{"compound": "tetragonal RbLuN4O12", "space_group": "P-421c", "method": "HSE06 hybrid DFT", "volume [Å³ per atom]": 16.6}
{"compound": "monoclinic K5SiN3", "space_group": "P21/m", "method": "r2SCAN meta-GGA", "volume [Å³ per atom]": 33.5}
{"compound": "monoclinic Ta2AuCuSe5", "space_group": "C2/m", "method": "r²SCAN+rVV10", "volume [Å³ per atom]": 21.7}
{"compound": "monoclinic IrSiO4", "space_group": "P21", "method": "r2SCAN meta-GGA", "volume [Å³ per atom]": 11.2}